Computed values

At the r2SCAN+rVV10 level, ZrSn2S6 (P-31m) shows a harmonic average of the effective mass of holes over crystal directions of 0.770 m_0.
According to GGA-PBEsol, La$_4$SeS$_3$O$_4$ (Cm) (at 2 GPa) (remark: doubtful) has a harmonic average of the effective mass of holes over crystal directions of 0.817 m_0.
According to r2SCAN+D3(BJ), C$_2$HgN$_2$Se$_2$ (P2$_1$/c) (-3% uniaxial strain along [010]) (remark: doubtful) has a harmonic average of the effective mass of holes over crystal directions of 1.163 m_0.
According to r²SCAN, BaLaBS$_4$ (C2/m) (remark: doubtful) has a harmonic average of the effective mass of holes over crystal directions of 1.040 m_0.
According to GGA-PBEsol, LiLuNiPb (F$\bar{4}$3m) (+1% biaxial strain in the (001) plane) has a harmonic average of the effective mass of holes over crystal directions of 0.235 m_0, an energy relative to the unstrained structure of 1.610 meV/atom and an average in-plane normal stress (+ tensile, − compressive) of 1.504 GPa.
According to rVV10+SOC, SrPb$_2$Te$_3$ (P$\bar{3}$m1) has a harmonic average of the effective mass of holes over crystal directions of 0.114 m_0, an isotropic shear modulus μ (Hill approximation) of 20.91 GPa, a polycrystalline Young's modulus (Hill) of 52.90 GPa, a single-crystal elastic constant C11 of 63.56 GPa and a single-crystal elastic constant C12 of 18.57 GPa.
At the GGA-PBEsol level, Sn3Si3N8 (R3) (remark: doubtful) shows a harmonic average of the effective mass of holes over crystal directions of 1.313 m_0.
According to TASK, triiodoborane (BI$_3$) (P6$_3$/m) (remark: doubtful) has a harmonic average of the effective mass of holes over crystal directions of 2.647 m_0.